Formula, System, Functional, Remark, O 1s XPS binding energy shift (initial-state approximation) referenced to the mean of all O sites in the defect-free film [eV], Defect-induced initial-state shift in the O 1s binding energy of the same atom [eV]
amorphous InGaZnO4 (cooled at 3 K/ps), "O atom (bonded to 1 In, 1 Ga and 1 Zn; 2.48 Å from the defect) at an O vacancy holding one H (charge -1; as H on metal; the missing O was bonded to 1 In, 1 Ga and 2 Zn; nearest metals Zn at 1.6 Å, Zn at 1.9 Å, Ga at 2.2 Å, In at 2.6 Å and Ga at 3.0 Å)", r²SCAN, "not checked against measurements; a learned potential made the glass; metals trap two of the electrons, and in HSE06 such forms are almost never as stable as charge +1; without the cell's charged background, about 0.2 eV higher per unit of positive charge; with the core hole its sign may differ", -0.36, -0.11